Calculated properties

crystal  case  functional  remark  ZPE correction to the reaction energy, separated reactants → product [eV]
otherwise hydrogen-terminated Si(110) surface  reaction SiH2(g) → SiH2* (addition to dangling bonds; the Si atom bridges the two sites) at two bonded surface atoms (bare Si and bare Si), surface cell area 1.25 nm²  r2SCAN+rVV10  a structure isn't fully relaxed  0.18